At the rev-vdW-DF2 level, CH3CH2O on Ru(0001) precovered with C10H14 (p-cymene) at 0.6 per nm² (1.59 nm² cell, cymene: p-cymene) (remark: this method missed its lab check on clean surfaces; the clean surface's cell may differ in width) shows an adsorption energy penalty vs. the clean surface (positive = weaker binding) of 0.09 eV.